{"compound": "InGaZnO4 (amorphous, quench rate = 3 K/ps)", "system": "H atom (neighbours In at 1.79 Å (which has 5 O), Ga at 2.14 Å (5 O); nearest O at 2.45 and 2.47 Å) at interstitial H (charge -1; as H on metal; nearest metals In at 1.8 Å, Ga at 2.1 Å, Ga at 2.6 Å, Ga at 2.8 Å and Ga at 2.8 Å)", "method": "HSE06 on r²SCAN geometries", "remark": "such values missed their lab check, which had only other elements; a learned potential made the glass; usually not the lowest form at this charge; includes a lasting rearrangement of the glass", "²H NMR quadrupolar coupling parameter C_Q [MHz]": 0.060, "asymmetry parameter η of the electric field gradient tensor": 0.04}